DFT results

With MS2, we obtain for BiLi₆Sb in P4/mmm, No. 123 ((1,1) superlattice) (remark: doubtful: it includes the strain energy of another functional's geometry) an E_f of -0.60 eV/atom.
With LDA, we obtain for body-centered cubic Li ((001)-plane biaxial strain: -0.8%) a basal-plane ρλ of 8.963 10⁻¹⁶ Ω m², a bulk resistivity × MFP, c direction of 9.013 10⁻¹⁶ Ω m², an E_strain of -0.086 meV/atom and an average in-plane stress (tensile positive) of 0.034 GPa.
Calculations on rock-salt MgSe with PBEsol yield a Poisson's ratio (Voigt–Reuss–Hill average) of 0.222, a polycrystalline longitudinal sound velocity of 5.413 km s⁻¹, a polycrystalline shear wave velocity of 3.236 km s⁻¹ and a Θ_D (elastic) of 391.2 K.
With PET-OMat-S (machine-learned potential), we obtain for Al₅Ta₃ in P4/mmm, No. 123 a Hill-averaged shear modulus G_H of 65.96 GPa, an E_Hill of 171.1 GPa, an elastic stiffness constant C11 of 188.7 GPa, an elastic stiffness constant C12 of 143.4 GPa, an elastic stiffness constant C13 of 98.62 GPa and an elastic stiffness constant C33 of 206.7 GPa.